NaI2O4F3 (C2/m) by DD-r2SCANH with spin-orbit coupling -> energy by which the lowest direct gap exceeds the band gap with the DD-r2SCANH functional 0.13 eV
CuGaSi2As4 (I-4) by DD-r2SCANH with spin-orbit coupling -> energy by which the lowest direct gap exceeds the band gap with the DD-r2SCANH functional 0.19 eV
cubic F6 Kr2 Na1 Ta1 (No. 225) by DD-r2SCANH with spin-orbit coupling -> energy by which the lowest direct gap exceeds the band gap with the DD-r2SCANH functional 0.00 eV
BiGaO3 (Pc) by DD-r2SCANH with spin-orbit coupling -> energy by which the lowest direct gap exceeds the band gap with the DD-r2SCANH functional 0.18 eV
trigonal Cd1 O6 Sb2 (No. 162) by DD-r2SCANH with spin-orbit coupling -> energy by which the lowest direct gap exceeds the band gap with the DD-r2SCANH functional 0.34 eV
scheelite-type sodium lanthanum tungstate (No. 82) by DD-r2SCANH with spin-orbit coupling -> energy by which the lowest direct gap exceeds the band gap with the DD-r2SCANH functional 0.09 eV
CaFe2O4-type strontium yttrium oxide by DD-r2SCANH with spin-orbit coupling -> energy by which the lowest direct gap exceeds the band gap with the DD-r2SCANH functional 0.00 eV
orthorhombic Ag1 Cd1 Lu1 Se3 (No. 44) by DD-r2SCANH with spin-orbit coupling -> energy by which the lowest direct gap exceeds the band gap with the DD-r2SCANH functional 0.29 eV
rock salt cesium iodide by DD-r2SCANH with spin-orbit coupling -> energy by which the lowest direct gap exceeds the band gap with the DD-r2SCANH functional 0.00 eV
Zn2GaSbO6 (R3) by DD-r2SCANH with spin-orbit coupling -> energy by which the lowest direct gap exceeds the band gap with the DD-r2SCANH functional 0.00 eV
tetragonal Li2 Mg1 O4 Ti1 (No. 119) by DD-r2SCANH -> energy by which the lowest direct gap exceeds the band gap with the DD-r2SCANH functional 0.05 eV
BaScO2(OH) (Pmc21) by DD-r2SCANH with spin-orbit coupling -> energy by which the lowest direct gap exceeds the band gap with the DD-r2SCANH functional 0.25 eV
orthorhombic calcium hydride fluoride (No. 62) by DD-r2SCANH -> energy by which the lowest direct gap exceeds the band gap with the DD-r2SCANH functional 0.33 eV
orthorhombic Al1 La1 O5 Sr2 (No. 46) by DD-r2SCANH with spin-orbit coupling -> energy by which the lowest direct gap exceeds the band gap with the DD-r2SCANH functional 0.01 eV
rhombohedral Br3 Ge1 Li1 (No. 148) by DD-r2SCANH with spin-orbit coupling -> energy by which the lowest direct gap exceeds the band gap with the DD-r2SCANH functional 0.00 eV
rhombohedral Cu3 Nb1 Se3 Te1 (No. 160) by DD-r2SCANH with spin-orbit coupling -> energy by which the lowest direct gap exceeds the band gap with the DD-r2SCANH functional 0.62 eV
orthorhombic Ag2 As1 Cu1 S4 (No. 31) by DD-r2SCANH with spin-orbit coupling -> energy by which the lowest direct gap exceeds the band gap with the DD-r2SCANH functional 0.00 eV
monoclinic calcium squarate (No. 12) by DD-r2SCANH -> energy by which the lowest direct gap exceeds the band gap with the DD-r2SCANH functional 0.05 eV
orthorhombic Al1 F7 Hf1 (No. 67) by DD-r2SCANH with spin-orbit coupling -> energy by which the lowest direct gap exceeds the band gap with the DD-r2SCANH functional 0.17 eV
tetragonal Ba2 Cl1 Cs1 S4 Sn1 (No. 140) by DD-r2SCANH with spin-orbit coupling -> energy by which the lowest direct gap exceeds the band gap with the DD-r2SCANH functional 0.07 eV
yttrium orthoaluminate perovskite by DD-r2SCANH with spin-orbit coupling -> energy by which the lowest direct gap exceeds the band gap with the DD-r2SCANH functional 0.00 eV
monoclinic Ge3 K2 O7 (No. 15) by DD-r2SCANH with spin-orbit coupling -> energy by which the lowest direct gap exceeds the band gap with the DD-r2SCANH functional 0.09 eV
orthorhombic Bi1 Cs2 Ga1 H2 (No. 44) by DD-r2SCANH with spin-orbit coupling -> energy by which the lowest direct gap exceeds the band gap with the DD-r2SCANH functional 0.05 eV
monoclinic Ca5 N6 Si2 (No. 12) by DD-r2SCANH -> energy by which the lowest direct gap exceeds the band gap with the DD-r2SCANH functional 0.34 eV